Calculations on the reaction Al-N + H2S → Al-SH + H-N of one molecule with one Al-N bond in amorphous AlN (at one 1.84 Å bond picked for a low transition state, with the attacked Al bonded to 4 N, and the leaving N to 4 Al at angles of 87°, 119° and 125° to the bond, with the molecule beside it, before it reacts) with r²SCAN+rVV10 (remark: a learned potential made the glass; other bonds change too) yield a separation between the Al under attack and the departing N of 1.86 angstrom, a r(Al_attacked–S_molecule) of 2.41 angstrom, a distance between the S of the molecule and the transferred H of 1.37 angstrom and a N···H distance (leaving atom to transferred atom) of 2.61 angstrom.